Simulation summary

| crystal | system | theory | remark | relative energy of substitutional O, referenced to the most stable O state there [eV] | ΔE(O_i) relative to the most stable O state there [eV] |
|---|---|---|---|---|---|
| O diffusion along the coincidence interface of Cu(111) with Ta-terminated trigonal Ta2N(0001) | 13:9 coincidence cell, rotation angle 13.9°, Ta2N strained by -1.2% and -1.2% | RPBE | the same calculation in r2SCAN missed its lab check; an idealized interface | 0.32 | 0.00 |
| O diffusion along the coincidence interface of Ir(111) with two sheets of graphene | 13:16 interface supercell, layers twisted by 13.9°, graphene lattice strained -0.5% and -0.5% | r2SCAN+rVV10 | the same calculation in r2SCAN missed its lab check; an idealized interface | 1.41 | 0.00 |
| O in bcc Nb (lattice diffusion) | - | r²SCAN | this method missed its lab check | 2.05 | 0.00 |
| migration of O atoms through the bulk aluminum lattice | - | r²SCAN | this method missed its lab check | 0.62 | 0.00 |
| diffusion of O along the Mo(110)–Ru(0001) coincidence boundary | 15:16 interface supercell, azimuthal rotation 24.7°, misfit strain of 3% and 0.9% taken up by Ru | r²SCAN | this method missed its lab check; an idealized interface | 0.48 | 0.00 |
| in-plane diffusion of O in the Σ3 (112)/[1-10] symmetric tilt GB of BCC Ta | - | GGA-PBEsol | the same calculation in r2SCAN missed its lab check | 2.21 | 0.00 |